Calculated properties

Al₄La₂MgPt₃ [P4̄m2, no. 115]
functional: r2SCAN meta-GGA
worst-axis resistivity scaling figure of merit ρ0 × λ: 45.0 ×10⁻¹⁶ Ω m²